Simulation summary

Formula & Symmetry & System & Functional & Remark & Defect formation enthalpy ΔH$_{f}$ [eV] \\
\hline
BiSbSe$_{4}$Sn & R3m, rhombohedral & neutral Sn-on-Bi antisite defect (Sn$_{Bi}$), 28-atom cell, μ$_{i}$ = μ$_{i}$(pure element) & PET-OMat-S (machine-learned potential) & doubtful: it includes the strain energy of another functional's geometry & -0.05 \\
AlGa$_{2}$P$_{3}$ & P3m1, trigonal & neutral P-on-Al antisite defect (P$_{Al}$), 54-atom cell, μ$_{i}$ = μ$_{i}$(pure element) & PBE & - & 3.03 \\
Sb$_{2}$SeTe$_{2}$ & - & neutral vacancy on the Sb sublattice (V$_{Sb}$) (next to 6 Te) in a sheet, 35-atom cell, μ$_{i}$ = μ$_{i}$(pure element) & WC & doubtful: it includes the strain energy of another functional's geometry & 1.88 \\
ZrTe$_{2}$ (zirconium ditelluride) & P-3m1, trigonal & neutral Te interstitial (Te$_{i}$), in the tellurium-rich limit, using a cell of 27 atoms & PBE+D3(BJ) & - & 3.10 \\
AgAs$_{2}$NiSr & I-4m2, tetragonal & neutral vacancy on the Ag sublattice (V$_{Ag}$), in-plane strain: +2% biaxial, plane: (001), cell size: 25 atoms, μ$_{i}$ = μ$_{i}$(pure element) & PET-OMat-S (machine-learned potential) & - & -0.52 \\
Si6C5Ge & Pmm2 & neutral Ge-on-C antisite (site 3 of 3), 48-atom cell, from the pure elements & r2SCAN & - & 3.26 \\
As$_{2}$Ga$_{3}$Sb & Cm, monoclinic & neutral Sb-on-Ga antisite defect (Sb$_{Ga}$) (next to 2 As and 2 Sb), 30-atom cell, μ$_{i}$ = μ$_{i}$(pure element) & PBE & - & 2.03 \\
defect chalcopyrite zinc indium selenide & - & neutral O interstitial defect (O$_{i}$), in-plane strain: -1% biaxial, plane: (001), cell size: 35 atoms, μ$_{i}$ = μ$_{i}$(pure element) & MACE-MPA-0 (machine-learned potential) & - & -0.36 \\
Cs3RbCl4 & Cmmm & neutral Cs-on-Rb antisite, 32-atom cell, from the pure elements & MACE-MPA-0 (machine-learned potential) & - & -0.07 \\
Cl$_{6}$LuY & P-6, hexagonal & neutral Y interstitial (Y$_{i}$), 24-atom cell, μ$_{i}$ = μ$_{i}$(pure element) & PBE & doubtful: it includes the strain energy of another functional's geometry & 1.86 \\
alpha-germanium nitride & - & neutral N interstitial (N$_{i}$), in the nitrogen-rich limit, using a cell of 28 atoms & PBEsol & - & 3.93 \\
GeO$_{8}$Si$_{3}$ & C2, monoclinic & neutral Si interstitial (Si$_{i}$), 24-atom cell, μ$_{i}$ = μ$_{i}$(pure element) & PBEsol & - & 1.81 \\